LaRh$_2$P$_2$ (P4/nmm) / PET-OMat, on slabs that it relaxed and DFT didn't / weighted surface energy of the Wulff shape (slabs relaxed by MLIP only): 0.93 J/m2 / fraction of the equilibrium crystal shape covered by its dominant {hkl} family, from slabs relaxed only with a machine-learning potential: 25 % / flatness of the Wulff construction from ML-relaxed slabs without DFT relaxation: 1 / equilibrium crystal shape (ECS) elongation from MLIP-only slab relaxations: 1.11 / sphericity of the equilibrium crystal shape (MLIP-only slab relaxation): 0.96